Calculations on triclinic Co₂As₂O₅ [P1̄, triclinic] with PBEsol+DMFT at 600 K, paramagnetic yield a max. local √⟨m_z²⟩ (DMFT) of 2.91 μ_B, a largest screened local moment along one axis from paramagnetic DMFT of 2.89 μ_B and a computed energy gap of the paramagnetic state from dynamical mean-field theory of 3.4 eV. Calculations on inverse spinel NiFe₂O₄ [Imma, orthorhombic] with PBEsol+DMFT at 600 K, paramagnetic yield a max. local √⟨m_z²⟩ (DMFT) of 4.76 μ_B, a largest screened local moment along one axis from paramagnetic DMFT of 4.73 μ_B and a computed energy gap of the paramagnetic state from dynamical mean-field theory of 4.39 eV. With PBEsol+DMFT at 600 K, paramagnetic, we obtain for rhombohedral potassium chromium fluoride KCrF₆ [R3̄, rhombohedral] a max. local √⟨m_z²⟩ (DMFT) of 1.65 μ_B, a largest screened local moment along one axis from paramagnetic DMFT of 0.98 μ_B and a computed energy gap of the paramagnetic state from dynamical mean-field theory of 0.0 eV. With PBEsol+DMFT at 600 K, paramagnetic, we obtain for Mn4N3 [I4/mmm] a max. local √⟨m_z²⟩ (DMFT) of 4.17 μ_B, a largest screened local moment along one axis from paramagnetic DMFT of 4.04 μ_B and a DMFT spectral gap in the paramagnetic state of 0.0 eV. With r²SCAN+DMFT at 600 K, paramagnetic, we obtain for cubic lanthanum copper nickel oxide LaCu₃Ni₄O₁₂ [Im3̄, cubic] a max. local √⟨m_z²⟩ (DMFT) of 1.32 μ_B, a largest screened local moment along one axis from paramagnetic DMFT of 0.49 μ_B and a DMFT spectral gap in the paramagnetic state of 0.0 eV. Calculations on Co7O2(AsO6)(AsO4) [Imma] with PBEsol+DMFT at 600 K, paramagnetic yield a max. local √⟨m_z²⟩ (DMFT) of 2.90 μ_B, a largest screened local moment along one axis from paramagnetic DMFT of 2.88 μ_B and a computed energy gap of the paramagnetic state from dynamical mean-field theory of 2.7 eV. Calculations on monoclinic Co₂P₂O₇ [P2₁/c, monoclinic] with PBEsol+DMFT at 600 K, paramagnetic yield a max. local √⟨m_z²⟩ (DMFT) of 2.93 μ_B, a largest screened local moment along one axis from paramagnetic DMFT of 2.92 μ_B and a computed energy gap of the paramagnetic state from dynamical mean-field theory of 5.65 eV. Calculations on monoclinic Fe₂O(SO₄)₂ [C2/m, monoclinic] with PBEsol+DMFT at 600 K, paramagnetic yield a max. local √⟨m_z²⟩ (DMFT) of 4.74 μ_B, a largest screened local moment along one axis from paramagnetic DMFT of 4.72 μ_B and a computed energy gap of the paramagnetic state from dynamical mean-field theory of 4.32 eV.